DFT results

Cs4Na2Li2TeSe3 [Fmm2], at a pressure of 6 GPa by HSE06 hybrid DFT => largest Se–ligand distance in the first coordination shell 2.712 Å, volume change -18.50 %